First-principles data

Q: What does r²SCAN give for As on the S site (As_S) (site 3 of 3) in magnesium lanthanum aluminum sulfide (MgLa3AlS7) (P63, no. 173) (1 in 14)?
A: The length of lattice vector a is 10.31 Å, the c-axis lattice parameter is 6.118 Å, the average distance from the impurity site to its closest neighbour is 2.476 Å and the change in average atomic volume is 0.351 %.

Task: estimate the r²SCAN result for W on the Ti site (W_Ti) in NiAs-type TiSe (P63/mmc, no. 194) (1 in 18).
Answer: length of lattice vector a 3.422 Å, c-axis lattice parameter 6.740 Å, average bond length at the dopant site (6 nearest neighbors) 2.615 Å and change in average atomic volume -0.396 %

Q: What does GGA-PBEsol give for Sn substituting for Sb in CaCuSb (P63/mmc) (1 in 8)?
A: The length of lattice vector a is 4.407 Å, the c-axis lattice parameter is 8.006 Å, the average bond length at the dopant site (3 nearest neighbors) is 2.552 Å and the change in average atomic volume is -0.693 %.

Task: estimate the r²SCAN result for P substituting for Te in CsHg2GaTe4 (I222) (1 in 16).
Answer: length of lattice vector a 7.163 Å, b-axis length 9.083 Å, c-axis lattice parameter 9.774 Å, average bond length at the dopant site (2 nearest neighbors) 2.390 Å and change in average atomic volume -0.931 %